Simulation summary

1. La2Zn3Ga (Fmmm): r2SCAN formation energy -0.5 eV/atom
2. Y3Zn3In2 (Cmcm): r2SCAN net magnetic moment 0.1 μB/atom
3. VFeIrZn (F-43m): r2SCAN plasma frequency 2.09 eV, rms Fermi velocity 1.59 ×10⁵ m/s, resistivity times mean free path 21.1 ×10⁻¹⁶ Ω m²
4. KSc(SeO3)2 (Pnma): r2SCAN nearest neighbours (Se–O) 1.69 Å, nearest neighbours (Sc–O) 2.06 Å, nearest neighbours (K–O) 2.78 Å